compound  case  theory  remark  transition-state energy relative to the adsorbed state [eV]  energy of the transition state with respect to the separated reactants [eV]
amorphous SiO₂ with 4.1 OH/nm²  reaction O-H* + Ru(chd)(CO)3 → O-Ru(CO)3(chd·H)* (Ru(chd)(CO)3 = tricarbonyl(1,3-cyclohexadiene)ruthenium), 1.45 nm² cell  r2SCAN+rVV10  this method missed its lab check on barriers; an approximate top, which may be no true saddle; one patch of a glass that a learned potential made; the slab has a lower form  0.88  -0.08